Computed values

Within LAK on r²SCAN geometries, an O atom (bonded to 1 In and 2 Ga; 3.34 Å from the defect) at an O vacancy (charge 0; the missing O was bonded to 3 Ga; nearest metals Ga at 1.5 Å, Ga at 1.6 Å, Ga at 2.6 Å, In at 3.1 Å and Ga at 3.4 Å) in amorphous In-Ga oxide (In:Ga = 1:2) (remark: such values missed their lab check; a learned potential made the glass) is found to have a quadrupole coupling C_Q of ¹⁷O of 5.03 MHz.
An O atom (bonded to 1 In and 2 Ga; 3.66 Å from the defect) at interstitial H (charge +1; as a hydroxyl; nearest metals Ga at 2.3 Å, Ga at 2.5 Å, Ga at 2.6 Å, Ga at 3.0 Å and Ga at 3.2 Å) in indium gallium oxide (amorphous, 1 In per 5 Ga) was studied in LAK on r²SCAN geometries (remark: such values missed their lab check; a learned potential made the glass), where its quadrupole coupling C_Q of ¹⁷O equals 5.03 MHz.
An O atom (bonded to 2 Ga and 2 Zn; 3.40 Å from the defect) at an O vacancy (charge +2; the missing O was bonded to 2 In and 2 Zn; nearest metals In at 1.8 Å, Zn at 2.0 Å, Zn at 2.3 Å, In at 3.0 Å and Ga at 3.3 Å) in a-InGaZnO (In:Ga:Zn = 2:3:1) was studied in LAK on r²SCAN geometries (remark: such values missed their lab check; a learned potential made the glass), where its quadrupole coupling C_Q of ¹⁷O equals 2.83 MHz.
An O atom (bonded to 2 In and 2 Zn; 3.07 Å from the defect) at interstitial H (charge -1; as H on metal; nearest metals Zn at 1.7 Å, Zn at 1.8 Å, Zn at 2.8 Å, Zn at 3.0 Å and In at 3.0 Å) in amorphous In-Ga-Zn oxide (In:Ga:Zn = 1:1:2) was studied in r2SCAN (remark: such values missed their lab check; a learned potential made the glass; usually not the lowest form at this charge), where its quadrupole coupling C_Q of ¹⁷O equals 2.66 MHz and its field-gradient asymmetry η equals 0.60.
An O atom (bonded to 1 In, 1 Ga and 2 Zn; 2.99 Å from the defect) at an O vacancy (charge 0; the missing O was bonded to 1 In and 3 Zn; nearest metals In at 1.4 Å, Zn at 1.9 Å, Zn at 2.0 Å, Zn at 2.2 Å and Zn at 3.2 Å) in a-InGaZnO (In:Ga:Zn = 2:1:3) was studied in LAK on r²SCAN geometries (remark: such values missed their lab check; a learned potential made the glass), where its quadrupole coupling C_Q of ¹⁷O equals -1.84 MHz.
An O atom (bonded to 2 Ga and 1 Zn; 2.95 Å from the defect) at an O vacancy (charge 0; the missing O was bonded to 3 Ga; nearest metals Ga at 1.6 Å, Ga at 1.7 Å, Zn at 3.4 Å, Zn at 3.4 Å and Ga at 3.5 Å) in amorphous Ga-Zn oxide (Ga:Zn = 2:1) was studied in HSE06 on r²SCAN geometries (remark: such values missed their lab check; a learned potential made the glass; includes a lasting rearrangement of the glass), where its quadrupole coupling C_Q of ¹⁷O equals 5.65 MHz.
Within LAK on r²SCAN geometries, an O atom (bonded to 2 In and 1 Ga; 3.52 Å from the defect) at interstitial H (charge -1; as H on metal; nearest metals Ga at 1.6 Å, In at 2.4 Å, In at 3.1 Å, In at 3.3 Å and Ga at 3.6 Å) in amorphous In-Ga oxide (In:Ga = 3:1) (remark: such values missed their lab check; a learned potential made the glass; usually not the lowest form at this charge; includes a lasting rearrangement of the glass; the sign means little, as η is near 1) is found to have a quadrupole coupling C_Q of ¹⁷O of -4.02 MHz.
Within LAK on r²SCAN geometries, an O atom (bonded to 2 Ga and 1 Zn; 2.96 Å from the defect) at interstitial H (charge +1; as a hydroxyl; nearest metals Ga at 2.4 Å, Zn at 2.6 Å, Ga at 3.2 Å, Zn at 3.4 Å and Zn at 3.6 Å) in gallium zinc oxide (amorphous, 1 Ga per 1 Zn) (remark: such values missed their lab check; a learned potential made the glass; includes a lasting rearrangement of the glass) is found to have a quadrupole coupling C_Q of ¹⁷O of 4.71 MHz.